First-principles data

compound; system; method; remark; initial-state Ga 1s binding-energy shift (relative to its element's mean in the defect-free film) [eV]; initial-state Ga 1s binding-energy shift (relative to the same atom without the defect) [eV]
amorphous In-Ga-Zn-O (In:Ga:Zn = 1:4:1); "Ga atom (bonded to 6 O; 3.85 Å from the defect) at an O vacancy holding two H (charge 0; as two H on metals; the missing O was bonded to 1 In, 1 Ga and 1 Zn; nearest metals Ga at 1.7 Å, Zn at 2.1 Å, In at 2.3 Å, Ga at 3.3 Å and Ga at 3.7 Å)"; r2SCAN meta-GGA; "not checked against measurements; a learned potential made the glass; with the core hole its sign may differ"; -0.03; 0.02